formula, system, functional, remark, result
bare TiN(100) slab, "reaction C4H7O* + H2 → butanal + H* at a full inhibitor layer of butanal (bound by butanal → C4H7O* + ½ H2; 5.6 per nm²), supercell area 1.78 nm², p_gas = 10 Pa", transition-state theory on r2SCAN+rVV10, this method missed its lab check on layers' densities and losses, log10 k_des (k_des in s⁻¹) for the gaseous product at 250 °C 8.0; log10 of the probability of reaction per gas-surface collision at 250 °C -13.6
(2×2) oxygen-covered Ru(0001) surface (¼ ML in threefold hcp sites), "inhibitor layer of butanethiol (bound by BuSH → C4H9S* + ½ H2), 1.76 nm² supercell", optB88-vdW//r2SCAN+rVV10, r2SCAN+rVV10 missed its lab check on layers' densities and losses, incremental reaction energy per molecule from 0 to 0.6 molecules per nm² -1.94 eV
amorphous HfO2 with 6.7 OH per nm², "methoxo(methyl)bis(methylcyclopentadienyl)hafnium adsorbed on a full inhibitor layer of ethanol (bound by EtOH + OH* → C2H5O* + H2O; 5.9 per nm²), 1.19 nm² cell, gas at 10 Pa", transition-state theory on ωB97M-V//r2SCAN+rVV10, not checked against measurements; one patch of a glass that a learned potential made; with estimated vibrations, "base-10 logarithm of the equilibrium fractional coverage of the intact adsorbate at 250 °C, without reactions -6.0"
clean W(110) surface, "reaction Mo(CO)6 → Mo(CO)6* (between the inhibitors) at a full inhibitor layer of (dimethylamino)dimethyl(octyl)silane (bound by SiMe2(nOct)(NMe2) → SiC11H26N* + CH3*; 1.3 per nm²), supercell area 1.48 nm², p_gas = 10 Pa", transition-state theory on r2SCAN+rVV10, "not checked against measurements; from a constrained structure, not a true saddle; the inhibitors move aside, over an unknown barrier; the top may be a constrained point on the way into the layer; with estimated vibrations", "common logarithm of the net per-site reaction rate in s⁻¹ at 150 °C, competition from other reactions ignored -0.3; common logarithm of the net per-site reaction rate in s⁻¹ at 250 °C, competition from other reactions ignored -0.3; common logarithm of the net per-site reaction rate in s⁻¹ at 350 °C, competition from other reactions ignored -0.3"
amorphous SiO2 film surface with an areal OH density of 4.1/nm², "reaction O-H* + HfCl4 → O-HfCl3* + HCl at a full inhibitor layer of bis(dimethylamino)dimethylsilane (bound by SiMe2(NMe2)2 + H* → SiC4H12N* + C2H7N; 2.1 per nm²), supercell area 1.45 nm², p_gas = 10 Pa", transition-state theory on r2SCAN+rVV10, "not checked against measurements; from a constrained structure, not a true saddle; one patch of a glass that a learned potential made; the slab has a lower form; the top may be a constrained point on the way into the layer; with estimated vibrations", log10 of the probability of reaction per gas-surface collision at 250 °C -0.1
adsorbate-free amorphous Al2O3, "reaction Ru(tmm)(CO)3 → Ru(tmm)(CO)2* + CO (Ru(tmm)(CO)3 = tricarbonyl(trimethylenemethane)ruthenium) at a full inhibitor layer of aniline (bound by aniline → C6H6N* + H*; 2.7 per nm²), less one molecule per cell,, supercell area 1.11 nm², p_gas = 10 Pa", transition-state theory on HSE06-D3(BJ)//r2SCAN+rVV10, not checked against measurements; an unconfirmed saddle; one patch of a glass that a learned potential made; with estimated vibrations, "common logarithm of the net per-site reaction rate in s⁻¹ at 150 °C, competition from other reactions ignored -12.2; common logarithm of the net per-site reaction rate in s⁻¹ at 250 °C, competition from other reactions ignored -9.8; common logarithm of the net per-site reaction rate in s⁻¹ at 350 °C, competition from other reactions ignored -8.1"
clean Co(0001) surface, "HfCl4 adsorbed on a full inhibitor layer of butylphosphonic acid (bound by BuPO3H2 → PC4H10O3* + ½ H2; 5.4 per nm²), 1.47 nm² supercell", rev-vdW-DF2//r2SCAN+rVV10, not checked against measurements, "energy of molecular adsorption, with negative values meaning bound -0.29 eV"
amorphous Si3N4 with 4.3 NH2 and 4.3 NH per 100 Å² of surface, "reaction [C8H17O3P]H* + Ru(EtCp)2 → [C8H17O3P]Ru(EtCp)* + EtCpH (Ru(EtCp)2 = bis(ethylcyclopentadienyl)ruthenium) at a full inhibitor layer of octylphosphonic acid (bound by OctPO3H2 + NH2* → PC8H18O3* + NH3; 4.3 per nm²), less one molecule per cell,, supercell area 1.16 nm², p_gas = 10 Pa", transition-state theory on HSE06-D3(BJ)//r2SCAN+rVV10, "not checked against measurements; from a constrained structure, not a true saddle; its edge-sharing tetrahedra may be unusually reactive; one patch of a glass that a learned potential made; the reference layer relaxed to a lower form; the slab has a lower form; with estimated vibrations", "Arrhenius E_a of the reaction from the adsorbed state at 250 °C 1.92 eV; log10 of the rate constant from the adsorbed state in s⁻¹ at 250 °C -5.5; log10 of the rate constant of the reverse reaction in s⁻¹ at 250 °C 12.3; log10 of the site-normalised forward rate (s⁻¹) at 250 °C, reverse step neglected -14.8"
bare Mo(110), "MoF6 adsorbed on a full inhibitor layer of butanal (bound by butanal → C4H7O* + ½ H2; 5.9 per nm²), less one molecule per cell,, 1.54 nm² cell", transition-state theory on r2SCAN+rVV10, "not checked against measurements; it binds more strongly between the inhibitors; the adsorbed precursor is ionized, so this holds only at about one per cell; with estimated vibrations", activation energy for molecular desorption from the Arrhenius equation at 400 °C 1.58 eV; base-10 logarithm of the Arrhenius A factor for non-dissociative desorption in s⁻¹ at 400 °C 15.3; log10 of the molecular desorption rate constant in s⁻¹ at 250 °C 0.1; log10 of the molecular desorption rate constant in s⁻¹ at 400 °C 3.5; log10 of the molecular desorption rate constant in s⁻¹ at 550 °C 5.7
"native oxide of Co metal (wurtzite CoO(0001) model, 5.7 bridging OH groups per nm²)", "reaction O-H* + Ru(EtCp)2 → O-Ru(EtCp)* + EtCpH (Ru(EtCp)2 = bis(ethylcyclopentadienyl)ruthenium) at a full inhibitor layer of 3-hexyne (bound by hexyne + H* → C6H11*; 2.8 per nm²), less one molecule per cell,, supercell area 1.40 nm², p_gas = 10 Pa", transition-state theory on rev-vdW-DF2//r2SCAN+rVV10, not checked against measurements; this method nearly closes the oxide's gap; with estimated vibrations, "common logarithm of the net per-site reaction rate in s⁻¹ at 150 °C, competition from other reactions ignored -23.6; common logarithm of the net per-site reaction rate in s⁻¹ at 250 °C, competition from other reactions ignored -19.3; common logarithm of the net per-site reaction rate in s⁻¹ at 350 °C, competition from other reactions ignored -16.4"
clean Cu(111) surface, "reaction TiI4 → TiI3* + I* at a full inhibitor layer of butanethiol (bound by BuSH → C4H9S* + ½ H2; 6.1 per nm²), less one molecule per cell,, supercell area 1.48 nm², p_gas = 10 Pa", transition-state theory on rev-vdW-DF2//r2SCAN+rVV10, "not checked against measurements; an inhibitor lifts off the surface, over an unknown barrier; from a constrained structure, not a true saddle; includes a rearrangement of the surface; other bonds change too; the inhibitors move aside, over an unknown barrier; the top may be a constrained point on the way into the layer; with estimated vibrations", log10 of the rate constant from the adsorbed state in s⁻¹ at 400 °C -2.2
H-terminated 4H-SiC(0001) (one H per surface Si atom), "bis(ethylbenzene)molybdenum adsorbed, 0.98 nm² supercell", HSE06-D3(BJ)//r2SCAN+rVV10, not checked against measurements; a structure isn't fully relaxed; crowded by its periodic images; on the hexagonally stacked one of this polytype's two terraces, "energy of molecular adsorption, with negative values meaning bound -0.94 eV"